Calculated properties

[rev-vdW-DF2] CH3OH(ads) → CH3O(ads) + H(ads) on Ir(111) at a CH2CHCH2 precoverage of 2.9 nm⁻², simulation cell of 1.03 nm² in the surface plane (remark: this method missed its lab check on clean surfaces' barriers; any barrier to entering the layer is left out): transition-state energy relative to the gas-phase reactant = 0.03 eV
[RPBE//rev-vdW-DF2] reaction Mo((CH3)3CN)2(N(CH3)2)2* → Mo((CH3)3CN)2(CH3NCH2)(N(CH3)2)* + H* on Mo(321) precovered with 1.8 (CH3)3CN per nm², simulation cell of 1.67 nm² in the surface plane: transition-state energy relative to the gas-phase reactant = 2.41 eV
[optB88-vdW//rev-vdW-DF2] splitting of surface-bound SiH2I2 into adsorbed SiHI2 and one hydrogen adatom on the silicon-terminated (112) face of tetragonal WSi2 precovered with 14.5 fluorine atoms per square nanometer, simulation cell of 1.24 nm² in the surface plane (remark: the same calculation in rev-vdW-DF2 missed its lab check on clean surfaces' barriers; the layer has a lower arrangement that the search missed; the surface itself rearranges; counts from the reactant's rearranged layer; may include a further rebuilding of the surface; only an estimate, as no saddle converged): transition-state energy relative to the gas-phase reactant = 0.97 eV, difference in gas-referenced transition-state energy between the covered and clean surfaces (covered − clean) = 1.45 eV
[rev-vdW-DF2] the reaction Rh(hfac)(CO)2* → Rh(CO)2* + hfac* on Rh(111) precovered with 23.5 B per nm², 1.57 nm² cell, hfac: hexafluoroacetylacetonate (remark: this method missed its lab check on clean surfaces' barriers; the layer has a lower arrangement that the search missed; the saddle has no imaginary mode on a rigid slab; the surface itself rearranges; the search may have missed a lower arrangement of the layer; DFT didn't follow the whole path; an earlier saddle may be higher): transition-state energy relative to the gas-phase reactant = -3.06 eV, difference in gas-referenced transition-state energy between the covered and clean surfaces (covered − clean) = -0.55 eV
[optB88-vdW//rev-vdW-DF2] reaction Sc(Me-amd)Cp2* → Sc(Me-amd)(Cp)* + (Cp)* on Al/Sc-terminated Al3Sc(111) precovered with 2.0 (Cp) per nm², 2.03 nm² cell, Me-amd: N,N'-dimethylacetamidinate (remark: the same calculation in rev-vdW-DF2 missed its lab check on clean surfaces' barriers; the path may rise further; any barrier to entering the layer is left out; only an estimate, as no saddle converged): transition-state energy relative to the gas-phase reactant = -0.63 eV
[rev-vdW-DF2] dissociation of adsorbed N2H4 into 2 adsorbed NH2 on Ru(0001) with 9.8 preadsorbed CO per nm², simulation cell of 1.02 nm² in the surface plane (remark: this method missed its lab check on clean surfaces' barriers; any barrier to entering the layer is left out): transition-state energy relative to the gas-phase reactant = -1.48 eV